First-principles data

W4ThBaSi4C2 in P4/mmm, No. 123 / r2SCAN meta-GGA / cell volume per atom: 17 Å3/atom
GaFePt2 in P21, No. 4 / r2SCAN meta-GGA / formation energy: -0.4 eV atom⁻¹
Pd3La2Ge5(121) in Ibam, No. 72 / r2SCAN meta-GGA / work function: 3.1 eV
SnHfCa3O7 in Cc, No. 9 / r2SCAN meta-GGA / formation energy: -3.1 eV atom⁻¹
ZrHf2LuN5 in Cm, No. 8 / r2SCAN meta-GGA / cell volume per atom: 14 Å3/atom
Bi2ScTh2Se in P-3m1, No. 164 / r2SCAN+rVV10 / net spin moment: 0.0 Bohr magnetons per atom
AgTlF2 in R-3m, No. 166 / HSE06 hybrid DFT / computed Eg^dir: 2.96 eV
SO2 in Aea2, No. 41 / r2SCAN+rVV10 / modulus of rigidity: 6 GPa / E-modulus: 16 GPa
PtTi15O32 in P1 / r2SCAN meta-GGA / formation energy: -3.1 eV atom⁻¹
Ga4SbAsP2 in I-4 / HSE06 hybrid DFT / computed Eg^dir: 1.52 eV / bandgap calculated with spin–orbit coupling (SOC): 1.42 eV
Sc3As2 in Pnma, No. 62 / r2SCAN meta-GGA / theoretical density: 4.62 g cm⁻³ / energy relative to competing phases: -10 meV/atom / cohesive energy per atom: 4.89 eV atom⁻¹ / DOS at EF: 0.58 per eV per atom
NaSc6RuI12 in R3 / r2SCAN+rVV10 (remark: the magnetic order is undecided) / net spin moment: 0.0 Bohr magnetons per atom
SnSi9 in I-4, No. 82 / HSE06 hybrid DFT / computed band gap: 1.1 eV
Ti2GeO6 in Cc, No. 9 / r2SCAN meta-GGA / formation energy: -2.7 eV atom⁻¹
Bi2CaS4 in R-3m, No. 166 / r2SCAN+rVV10 / theoretical density: 5.48 g cm⁻³ / cohesive energy per atom: 3.78 eV atom⁻¹
GaZr4Si7 in Imm2, No. 44 / r2SCAN meta-GGA / theoretical density: 5.17 g cm⁻³ / energy relative to competing phases: -1 meV/atom / cohesive energy per atom: 5.52 eV atom⁻¹ / DOS at EF: 0.21 per eV per atom
Re3B in P63/mcm, No. 193 / r2SCAN meta-GGA / formation energy: 0.1 eV atom⁻¹
WNaO2N in P212121, No. 19 / HSE06+D3 / formation energy: -1.5 eV atom⁻¹
Co2AlSi2 in P-3m1 / r2SCAN meta-GGA / theoretical density: 5.55 g cm⁻³ / energy relative to competing phases: 31 meV/atom / cohesive energy per atom: 4.93 eV atom⁻¹ / DOS at EF: 0.28 per eV per atom
Nb6Sc3C8 in P-31m, No. 162 / r2SCAN meta-GGA / net spin moment: 0.0 Bohr magnetons per atom
WSc2O6 in P321, No. 150 / r2SCAN meta-GGA / theoretical density: 5.84 g cm⁻³ / energy relative to competing phases: -9 meV/atom / cohesive energy per atom: 6.88 eV atom⁻¹
Ti3ScN4(201) in Cmmm, No. 65 / r2SCAN meta-GGA / ΔE_ads of undissociated H2O at the r²SCAN level: -0.70 eV
TaCu3Ca2O6(010) in C2/m, No. 12 / r2SCAN meta-GGA / ionisation energy: 3.3 eV
Al2Be11Si11P24(110) in P1, No. 1 / r2SCAN meta-GGA / E_surf: 1.2 J/m²